Calculated properties

Calculations on In2 O1 Sc6(111) surface (Fm$\bar{3}$m) (10.3 Å film) with HSE06 hybrid DFT yield a calculated band gap of 0.0 eV. With HSE06 hybrid DFT, we obtain for Ca1 Ga3 Ru2 (Cmcm) a calculated band gap of 0.0 eV. Calculations on As2 Bi1 Sb1 Se2 Te4 (Pm) with B1WC yield a calculated band gap of 0.7 eV. Calculations on Ca1 La3 Rh4 Sn8 (Cm) with HSE06 hybrid DFT yield a calculated band gap of 0.0 eV. With HSE06 hybrid DFT, we obtain for the (010) surface of InAl2As3 (Cc) (18.5 Å film) a calculated band gap of 1.7 eV. With DFT (PBEsol), we obtain for Ag1 Al1 Cu1(010) surface (P2$_{1}$/m) (4.4 Å film) a calculated band gap of 0.0 eV. Calculations on Cd1 Mg1 Te5 Zn3(11$\bar{2}$0) surface (R3m) (6.6 Å film) with vdW-DF2 yield a calculated band gap of 1.6 eV. Calculations on the (11-20) surface of Zr4InC2S (P-6m2) (8.4 Å film) with HSE06 hybrid DFT yield a calculated band gap of 0.0 eV. Calculations on a sheet of BiSbSe3 (Pmn21) (3 layers) with HSEsol yield a calculated band gap of 1.2 eV. With HSE12, we obtain for Ir2 Sc3 Zn1(101) surface (P4/mmm) (9.1 Å film) a calculated band gap of 0.0 eV. With DFT-LDA, we obtain for Ga2SSeTe (Cc) a calculated band gap of 1.4 eV. With HSE06 hybrid DFT, we obtain for a (001) film of Nb2 Ru1 (about 10 Å thick, with Ta for the outermost Nb) a calculated band gap of 0.0 eV.